Calculated properties

| Formula | Space group | Case | Theory | Result |
|---|---|---|---|---|
| FeNi2 | Cmcm, #63 | (001) face, 5.2-Å-thick slab | r2SCAN | surface formation energy 2.54 J m-2 |
| ZrF4 | - | two-dimensional structure | PBEsol | conduction band minimum below the vacuum level 4.13 eV |